Simulation summary

At the HSE06 level, Si on Hf's site next to Ti on Hf's site in HfO2 (Pca21) (charge -3, spin 3/2, about C1 symmetry, nucleus: Ti with 7 O at 2.19 to 2.40 Å, part of the defect and with the most spin) (remark: transition-metal guests' couplings missed their lab check; a state with opposed spins is lower; the ground state is unsure; the electron may be partly the host's own; the orbital term is left out, and may be large) shows a dipolar hyperfine constant T for ⁴⁷Ti (A∥ = a_iso + 2T) of -1.60 MHz.